{"compound": "triclinic HfTa2Pt2S10", "space_group": "P-1", "system": "arsenic substituting for sulfur (next to 1 Hf and 2 Ta), 1/20 substitution", "method": "r²SCAN", "electronic density of states near the Fermi level (within about 0.4 eV) [states/eV per atom]": 0.280}
{"compound": "V7Sn", "space_group": "I4/mmm", "system": "Cr substituting for V (8-fold site), 1 in 28", "method": "BLYP", "electronic density of states near the Fermi level (within about 0.4 eV) [states/eV per atom]": 1.239}
{"compound": "rhombohedral Y3ScO", "space_group": "R-3m", "method": "HSE06", "electronic density of states near the Fermi level (within about 0.4 eV) [states/eV per atom]": 0.999}
{"compound": "orthorhombic Rh2Cd5", "space_group": "Pbam", "method": "vdW-DF3-opt2", "electronic density of states near the Fermi level (within about 0.4 eV) [states/eV per atom]": 0.405}